First-principles data

Q: What does r2SCAN meta-GGA give for orthorhombic Ba2Zn2F9 [Pnma, no. 62]?
A: The saturation magnetic polarisation Js is 0.063 T and the spin polarization at the Fermi level is -100 %.

Task: estimate the r2SCAN meta-GGA result for cubic Mo3FePtN [P2_13, no. 198].
Answer: saturation magnetic polarisation Js 0.40 T and spin polarization at the Fermi level -21 %

Task: estimate the r2SCAN+U result for monoclinic Sr2Ca2CuCo3O12 [Pm, no. 6].
Answer: saturation magnetic polarisation Js 0.41 T and spin polarization at the Fermi level 18 %

Task: estimate the r2SCAN meta-GGA result for CeYO2Te [I4mm].
Answer: saturation magnetic polarisation Js 0.11 T

Q: What does r2SCAN meta-GGA give for triclinic Eu2Mo4O15 [P-1, no. 2]?
A: The saturation magnetic polarisation Js is 0.43 T.

Q: What does r2SCAN meta-GGA give for V4NiAuC2 [P-6m2]?
A: The saturation magnetic polarisation Js is 0.026 T and the spin polarization at the Fermi level is -11 %.

Q: What does r2SCAN+rVV10 give for monoclinic CaPu2I6 [C2/m, no. 12]?
A: The saturation magnetic polarisation Js is 0.001 T and the spin polarization at the Fermi level is 2 %.

Task: estimate the r2SCAN+rVV10 result for orthorhombic Na3SrEu2Sb2As [Amm2, no. 38].
Answer: saturation magnetic polarisation Js 0.62 T

Task: estimate the r2SCAN+rVV10 result for Cs4N2Br3 [C2/c].
Answer: saturation magnetic polarisation Js 0.032 T

Q: What does r2SCAN meta-GGA give for rhombohedral KSiF6 [R-3m, no. 166]?
A: The saturation magnetic polarisation Js is 0.11 T and the spin polarization at the Fermi level is -100 %.

Task: estimate the r2SCAN meta-GGA result for monoclinic NaLa2PtO6 [P2_1/c, no. 14].
Answer: saturation magnetic polarisation Js 0.087 T and spin polarization at the Fermi level -95 %

Q: What does r2SCAN meta-GGA give for tetragonal NiPd2 [I4/mmm, no. 139]?
A: The saturation magnetic polarisation Js is 0.46 T and the spin polarization at the Fermi level is -73 %.

Q: What does r2SCAN meta-GGA give for MgIn(BO3)2 [R-3]?
A: The saturation magnetic polarisation Js is 0.12 T and the spin polarization at the Fermi level is -100 %.

Q: What does r2SCAN meta-GGA give for cubic NbNiRhIn [F-43m, no. 216]?
A: The saturation magnetic polarisation Js is 0.18 T and the spin polarization at the Fermi level is -57 %.

Q: What does r2SCAN+rVV10 give for AgV2F12 [P-1]?
A: The saturation magnetic polarisation Js is 0.061 T.

Task: estimate the r2SCAN meta-GGA result for HfZrN [P3m1].
Answer: saturation magnetic polarisation Js 0.051 T and spin polarization at the Fermi level -14 %